* In$_{0.25}$Al$_{0.625}$Ga$_{0.125}$N/GaN heterojunction, pseudomorphic on ZnO(0001): HSE06 + spin-orbit coupling (remark: the electron barrier from the first layer into the second missed its lab check) E$_{c}$(second layer) - E$_{c}$(first layer) -0.016 eV
* Sr3(BO3)2 (space group R-3c), at 300 K: r²SCAN heat-capacity-weighted anharmonic linewidth (% of frequency) 3.6